Crystal & Symmetry & Functional & Result \\
\hline
RhNiBaP$_{2}$ & I-4m2, no. 119 & r2SCAN+rVV10 & density of states within about 0.2 eV of the Fermi level 0.779 states/eV per atom \\
Hg$_{2}$MgS$_{3}$ & Imm2, no. 44 & PET-OMat-S (machine-learned potential) & lowest optical phonon at the zone centre (negative if imaginary) 28.78 cm⁻¹; mean lattice thermal conductivity at 300 K 1.352 W/(m K); mean lattice thermal conductivity at 300 K with a single isotope of each element 1.366 W/(m K) \\
NiCoIn$_{2}$Sb$_{2}$ & R3m, no. 160 & r2SCAN+rVV10 & density of states within about 0.2 eV of the Fermi level 0.290 states/eV per atom \\
AlIn$_{3}$P$_{2}$Sb$_{2}$ & Pmm2, no. 25 & optPBE-vdW & lowest optical phonon at the zone centre (negative if imaginary) 29.01 cm⁻¹ \\